According to r²SCAN, the H-N pair (interstitial H and interstitial N) in Cu (Fm-3m) (108-site supercell, H–N distance 5.07 Å, no shared host neighbors, H coordinated by 6 Cu and N by 6 Cu) (remark: not checked against measurements) has a binding energy Eb (positive values indicate an attractive interaction) of -0.004 eV.